{"compound": "Ti₂IrPtNi₂Tl₂", "space_group": "P-4m2, No. 115", "method": "PBEsol", "atomic volume [Å3/atom]": 15.4}
{"compound": "Ag₄SiCO₆", "space_group": "Pm, No. 6", "method": "SCAN", "atomic volume [Å3/atom]": 12.4}